First-principles data

Within HSE06 hybrid DFT, BaCu2Se2 (I4/mmm) is found to have a magnetic moment per atom of 0.00 μB per atom.
Within DFT (PBE), RbPt2Se3 (R-3m) is found to have a magnetic moment per atom of 0.00 μB per atom.
RbAuSe (Cmcm) was studied in DFT (PBE), where its magnetic moment per atom equals 0.00 μB per atom.
YBiS₃ (Pnma) was studied in r²SCAN+rVV10, where its magnetic moment per atom equals 0.00 μB per atom.
Within HSE06 hybrid DFT, SrCO₃ (R3m) is found to have a magnetic moment per atom of 0.00 μB per atom.
Within r²SCAN+rVV10, CsCrICl₂ (Cmcm) is found to have a magnetic moment per atom of 0.00 μB per atom.
Within r²SCAN+rVV10, KAu2Bi (P4/nmm) is found to have a magnetic moment per atom of 0.00 μB per atom.
Within DFT (PBE), Zr₄Os₃Cl₂ (P4̄m2) is found to have a magnetic moment per atom of 0.00 μB per atom.
Within r²SCAN+U, NiMnOF₂ (P1̄) is found to have a magnetic moment per atom of 0.60 μB per atom.
NaSnC₆ (P3̄m1) was studied in r²SCAN+rVV10, where its magnetic moment per atom equals 0.00 μB per atom.
AgBaO₃ (Pm3̄m) was studied in r2SCAN meta-GGA, where its magnetic moment per atom equals 0.00 μB per atom.
KPt₃AlO₈ (R3̄m) was studied in r2SCAN meta-GGA, where its magnetic moment per atom equals 0.00 μB per atom.
Cs₂TlF₃ (P3̄m1) was studied in HSE06 hybrid DFT, where its magnetic moment per atom equals 0.00 μB per atom.
CoO₂ (P4̄m2) was studied in r²SCAN+U+rVV10, where its magnetic moment per atom equals 0.00 μB per atom.
Within r2SCAN meta-GGA, Mn₂VSe₃ (P6₃/mcm) is found to have a magnetic moment per atom of 0.00 μB per atom.
SrBiO₂I (Cmcm) was studied in DFT (PBE), where its magnetic moment per atom equals 0.00 μB per atom.
PbSiO3 (P21/c) was studied in r2SCAN meta-GGA, where its magnetic moment per atom equals 0.00 μB per atom.
Rb₂MnF₅ (P4/mmm) was studied in r2SCAN meta-GGA, where its magnetic moment per atom equals 0.00 μB per atom.
Zr4Ta2N3 (P4mm) was studied in DFT (PBEsol), where its magnetic moment per atom equals 0.00 μB per atom.
Within HSEsol, Zn₃Al₂Te₆ (Cm) is found to have a magnetic moment per atom of 0.00 μB per atom.
Zr₄Ru₇Ge₆ (Im3̄m) was studied in r2SCAN meta-GGA, where its magnetic moment per atom equals 0.00 μB per atom.
Within HSE06 hybrid DFT, Rb2KFeF6 (C2/m) is found to have a magnetic moment per atom of 0.50 μB per atom.
NaErCl₄ (P2/c) was studied in r2SCAN meta-GGA (remark: 4f moments left out), where its magnetic moment per atom equals 0.00 μB per atom.
Within optB86b-vdW, InI (Cmcm) is found to have a magnetic moment per atom of 0.00 μB per atom.